DFT results

With GGA-PBEsol, we obtain for Mg2GaN [R-3m] an electronic density of states near the Fermi level (within about 0.2 eV) of 0.274 states/eV per atom, an average Fermi velocity of 5.932 10⁵ m/s, a VRH shear modulus G of 34.00 GPa, a Young's modulus E in the Hill approximation of 87.02 GPa, a stiffness matrix element C11 of 168.2 GPa and a stiffness matrix element C12 of 46.74 GPa.
Calculations on ZrSnPtSe6 [P3m1, No. 156] with HSE06+D3(BJ) (remark: doubtful: it includes the strain energy of another functional's geometry) yield an E_form of -0.80 eV/atom.
With HSE, we obtain for RbHgTlCl6 [P312, No. 149] (at the lattice parameters of CsHgTlCl6) a calculated smallest valence-to-conduction band gap at the same k-point of 3.376 eV, a stiffness matrix element C11 of 19.79 GPa, a stiffness matrix element C12 of 17.27 GPa, a stiffness matrix element C13 of 4.62 GPa, a stiffness matrix element C33 of 10.02 GPa and a stiffness matrix element C44 of 2.68 GPa.
With TPSSh, we obtain for Cu6GeWSe8 [F-43m, No. 216] a calculated smallest valence-to-conduction band gap at the same k-point of 0.768 eV.
With GGA-PBEsol, we obtain for LaNi7O12 [Im-3] (at 3 GPa) a calculated band gap of 0.00 eV.
With MACE-MPA-0 (machine-learned potential), we obtain for SrNb6O16 [Amm2] an E_form of -2.79 eV/atom.
With SCAN, we obtain for Ba2Ru2O7 [Fd-3m] (remark: doubtful: it includes the strain energy of another functional's geometry) an E_form of -1.73 eV/atom.
With HSE06+D3, we obtain for ordered GaTe0.5Se0.5 [P3m1, No. 156] a D_calc of 5.160 g/cm³, an avg. NN distance r_NN of 2.506 Å, a cell parameter a of 3.923 Å, a c-axis length of 33.41 Å and an average Ga-site bond length (4 nearest neighbors) of 2.536 Å.
Calculations on WRh2Al [P4/mmm, No. 123] with SCAN yield a cell volume per atom of 13.6 Å3/atom.
With r²SCAN, we obtain for TiCo2As2 [P-3m1, No. 164] (+1.5% uniaxial deformation along [1-100], cell otherwise fixed) an avg. NN distance r_NN of 2.347 Å, a min. Ti–1NN distance of 2.647 Å and a longest Ti bond length in the first coordination shell of 2.669 Å.
Calculations on Cu3IrIn8 [Pm-3m, No. 221] (P = 1.5 GPa) with GGA-PBEsol yield a cell volume per atom of 20.3 Å3/atom.
Calculations on Ir5Ni4 [I4/mmm, No. 139] with r²SCAN yield a net spin moment of 0.56 Bohr magnetons per atom.